Task: estimate the HSE06 result for CaZrTi2O7 [P-1].
Answer: calculated minimum direct energy gap 4.77 eV, calculated E<sub>g</sub> (with SOC) 4.71 eV, ρ<sub>calc</sub> 4.47 g/cm³ and signed distance to the hull of all other phases (positive above) -4 meV per atom

Q: What does r2SCAN give for Mg<sub>2</sub>Ni<sub>3</sub>Si Laves phase?
A: The bulk modulus B is 140 GPa.

Q: What does r2SCAN give for δ-InNi [Pm-3m]?
A: The bulk modulus B is 137 GPa.

Q: What does r2SCAN give for a (100) slab of cubic Al<sub>2</sub>Co [Fd-3m] (non-spin-polarized)?
A: The surface energy is 1.90 J/m^2.

Q: What does r2SCAN give for orthorhombic Al<sub>10</sub>Ru<sub>2</sub>Y [Cmcm]?
A: The ρ<sub>calc</sub> is 4.45 g/cm³, the signed distance to the hull of all other phases (positive above) is -45 meV per atom, the cohesive energy (E<sub>coh</sub>) is 4.61 eV per atom and the total density of states (TDOS) at E<sub>F</sub> is 0.25 per eV per atom.

Q: What does r²SCAN+U give for orthorhombic barium monoferrite (BaFe<sub>2</sub>O<sub>4</sub>) [Cmc2<sub>1</sub>] (remark: without scattering by spins)?
A: The BTE-calculated LTC along the a axis at 300 K using r2SCAN+U is 2.24 W m⁻¹ K⁻¹, the κ<sub>lat</sub>,b (300 K, BTE, r²SCAN+U) is 2.08 W m⁻¹ K⁻¹, the c-axis lattice thermal conductivity at 300 K from the Boltzmann transport equation with r2SCAN+U is 2.49 W m⁻¹ K⁻¹, the maximum directional κ<sub>L</sub> at 300 K from the r2SCAN+U phonon Boltzmann transport equation is 2.49 W m⁻¹ K⁻¹ and the orientation-averaged κ<sub>ph</sub> at 300 K with all elements monoisotopic (Boltzmann transport, r2SCAN with a Hubbard U correction) is 2.27 W m⁻¹ K⁻¹.

Q: What does r2SCAN give for LaPtBr [P-3m1]?
A: The average volume per atom is 30.6 Å^3/atom.

Task: estimate the r2SCAN result for orthorhombic HfNZr [Pmn2<sub>1</sub>].
Answer: photon-energy span of the hyperbolic band 0.00 eV, C* 5, CIELAB lightness 70, a* (+ red, − green) 5, CIE 1976 colour parameter b* 0.0 and smallest principal plasma frequency ħω_p 3.08 eV

Q: What does r²SCAN+rVV10 give for tetragonal Ag<sub>2</sub>AsLiSe<sub>4</sub> [I-42m]?
A: The E<sub>form</sub> is -0.31 eV per atom.

Q: What does r²SCAN+rVV10 give for tetragonal O<sub>10</sub>Sn<sub>3</sub>Sr<sub>4</sub> [I4/mmm]?
A: The magnetic moment is 0.00 μB/atom.

Task: estimate the r2SCAN result for rhombohedral GaPSZn [R3m].
Answer: r2SCAN electronic dielectric constant 7.21

Task: estimate the r2SCAN result for Mg2ZnO3 [P-3m1].
Answer: ρ<sub>calc</sub> 4.75 g/cm³, signed distance to the hull of all other phases (positive above) 34 meV per atom and cohesive energy (E<sub>coh</sub>) 4.73 eV per atom